Simulation summary

GGA-PBEsol gives Gd-doped wurtzite Al0.75Sc0.25N with Gd on 8.33% of cation sites (fully relaxed, single Al32Sc12Gd4N48 SQS) a longitudinal wave velocity along the c axis at constant electric displacement of 7.99 km s⁻¹.

GGA-PBEsol gives wz-GaN:Li,Zr with 12.5% Li and 25% Zr as percentages of all cation sites (fully relaxed, single Ga30Zr12Li6N48 SQS) (remark: not checked against measurements) a longitudinal wave velocity along the c axis at constant electric displacement of 6.11 km s⁻¹.